We ran r2SCAN+rVV10 on Bi2WO10Te2 (C2/c) (remark: without LO-TO splitting) and found that its ω_max(Γ) is 892 1/cm.

We ran r²SCAN on α-strontium uranate (remark: without LO-TO splitting) and found that its ω_max(Γ) is 688 1/cm.

When 2H-barium cobaltite is calculated with PBEsol+U (remark: without LO-TO splitting), the ω_max(Γ) is 649 1/cm.

When BiMnInO6 (P-31c) is calculated with r2SCAN+U (remark: without LO-TO splitting), the ω_max(Γ) is 678 1/cm.